DFT results

r²SCAN+D3(BJ)-ATM run on Hf3ZrS5Se3 (space group P3m1), V substituting for Hf (site 2 of 3), 1 in 9 finished: substitution energy = 3.10 eV
r²SCAN run on Mn4IrCoSi2 (space group P-4m2), Fe substituting for Ir, 1 in 4 (remark: doubtful) finished: substitution energy = 0.90 eV